[SevenNet-0 (machine-learned potential)] Hf3Si3N8 (C2): min. optical phonon freq. at Γ (imag. as negative) = 86.45 cm^-1
[HSE06@PBE] orthorhombic tridymite (SiO2) (C222_1): theoretical energy gap = 7.3 eV; vs lab value: SiO2 (amorphous): band gap = 8.9 eV (approximate)
[r2SCAN+rVV10] B2 CoFe (Pm-3m), at 3 GPa: magnetic moment = 2.4 μB per atom; vs lab value: CoFe (Pm-3m) at ambient pressure: saturation moment per atom = 2.4 μB (nearly complete atomic order)
[DFT-PBEsol] tetragonal AgInS2, +2% biaxial strain in the (110) plane (remark: doubtful: the gap is so narrow that the bands may be inverted): directionally averaged hole effective mass (harmonic mean) = 0.155 m0
[DFT-r2SCAN] Co3C (Pnma): formation energy = 0.2 eV per atom; vs lab value: formation enthalpy = 3.95 kcal/mol (298 K)
[TPSS] Y2InN3 (P-3m1): electron band mass = 0.41 m0
[PBE+D3(BJ)] SnMoSe4 (P-3m1): density ρ = 6.655 g cm⁻³, average nearest-neighbor distance = 2.645 Å, unit-cell parameter a = 3.510 Å, c-axis length = 24.82 Å, ⟨d⟩ from the Sn site to its 6 NNs = 2.713 Å
[PET-OMAD-S (machine-learned potential)] LuGaO3 (P63/mmc): volume = 12 Å^3/atom
[DFT-PBE] FeSi (P6_3/mmc): volume = 16 Å^3/atom
[DFT-PBE] K4SnS4 (P-43m), +0.75% biaxial strain in the (001) plane: volume = 32 Å^3/atom
[DFT-PBEsol] rhombohedral KNbO3 (R3m), at 2 GPa: min. optical phonon freq. at Γ (imag. as negative) = 178.6 cm^-1, average ε∞ = 5.666, directionally averaged long-wavelength refractive index = 2.380, birefringence n∥ − n⊥ relative to the optic axis = -0.074; vs lab value: KNbO3 (Amm2) at ambient pressure: electronic permittivity = 4.69, refractive index = 2.33 (at 633 nm); KNbO3 (orthorhombic, Amm2) at ambient pressure: size of the birefringence = 0.1789 (single crystal, at 532 nm)
[DFT-PBE] HfPtS2Te2 (Cm): volume = 26 Å^3/atom